DFT results

| formula | symmetry | system | method | remark | result |
|---|---|---|---|---|---|
| Mg2CuZn | Fm-3m, #225 | (331) face | r²SCAN | on (331), C next to Mg, H to Cu and Mg | barrier to splitting gaseous CH4 in r2SCAN 1.44 eV; transition-state energy for splitting CH4 in r2SCAN 1.44 eV |
| GdCu4In | F-43m, #216 | - | r²SCAN | - | net moment 0.00 μB/atom |
| ZrWO4 | P-1 | - | r2SCAN+rVV10 | - | bulk modulus 213 GPa |
| Mg2GaPN4 | I-4, #82 | - | HSE06 with spin-orbit coupling where it matters, at 300 K | - | density-of-states mass of the electrons in HSE06 0.68 mₑ |
| RbInTe | Cmcm, #63 | - | rev-vdW-DF2 | - | volume 39.6 Å³/atom |
| Ce2Ru3Ir3B4 | P6/mmm | (11-21) surface | r²SCAN | - | surface energy 2.40 J/m2 |
| Ti15ReS32 | Cm, #8 | - | r²SCAN | - | density 3.40 g/cm³; energy above competing phases 39 meV/atom; cohesive energy 5.00 eV/atom |
| Y3AlSe6 | Cmc2_1, #36 | - | r²SCAN | - | density 4.88 g/cm³; energy above competing phases 12 meV/atom; cohesive energy 5.00 eV/atom |
| Ta4Ni3 | P6/mmm, #191 | (0001) face, nonmagnetic calculation | r²SCAN | - | surface energy 2.36 J/m2 |
| K24Ag7FeF48 | P-1, #2 | - | r²SCAN | the magnetic order is undecided | largest atomic moment 4.01 μB; magnetisation 0.08 T; lead of parallel spins over the best other order -1 meV per magnetic atom |
| Pd5Al2Si | Pbam, #55 | (201) face | r²SCAN | - | surface energy 1.40 J/m2 |
| SrLa2Cu6 | P6/mmm | - | r²SCAN | - | bulk modulus 62 GPa |
| β-TeO2 | Pbca | (106) surface | r2SCAN+D4 | - | surface energy 0.31 J/m2 |
| La3N2 | P-3m1, #164 | - | r2SCAN+rVV10 | - | volume 23.0 Å³/atom |
| GaAlCl4 | Pnna | - | r2SCAN+rVV10 | - | net moment 0.00 μB/atom |
| Sc3PbB | Pm-3m | - | r2SCAN+rVV10 | - | bulk modulus 86 GPa |
| MgAg6Zn6 | R-3, #148 | (13-41) face | r²SCAN | - | work function 4.41 eV |
| GaAs (gallium arsenide) | - | interstitial H atom | the study of a defect in DD-RSH-CAM (with r2SCAN's lattice and size correction) | - | defect's acceptor level by DD-RSH-CAM, above the valence-band top 0.99 eV; defect's deepest level by DD-RSH-CAM, from the nearer band edge 0.54 eV; interstitial hydrogen's donor level below the conduction-band bottom, by DD-RSH-CAM 0.54 eV; formation energy of interstitial H⁺ at the valence-band top, from H2 gas, by DD-RSH-CAM 1.38 eV |
| Cu2Cd Laves phase | P6_3/mmc, #194 | - | r²SCAN | - | bulk modulus 118 GPa |
| Hg12Cd11CrO24 | C2/m | - | r2SCANh | - | density 8.81 g/cm³; energy above competing phases 24 meV/atom |
| ilmenite-type ZnTiO3 | R-3 | (0001) surface, sites: 1 | the study of adsorption in the RPA (on RPBE's orbitals and r2SCAN's structures) | - | adsorption energy of OH in the RPA 2.15 eV |
| DyUN2 | R-3m, #166 | - | r²SCAN | - | bulk modulus 181 GPa |
| Na3SbTe3 | P2_13, #198 | neutral vacant Te site | r2SCANh | - | change of the net moment by a vacancy 0.00 μB |
| TaBSe | R-3m, #166 | - | optB86b-vdW | - | exfoliation energy 26.6 meV/Å² |